Computed values

crystal & symmetry & functional & unscreened plasma frequency [eV] & Fermi velocity v$_{F}$ (rms) [×10⁵ m/s] & product of electrical resistivity ρ and carrier mean free path λ [×10⁻¹⁶ Ω m²] & minimum plasma frequency [eV] & ħω_p (max) [eV] & resistivity × MFP along the best axis [×10⁻¹⁶ Ω m²] \\
\hline
MgWNi14 & P4/mmm & r2SCAN & 2.92 & 2.02 & 16.3 & 2.24 & 3.21 & 14.2 \\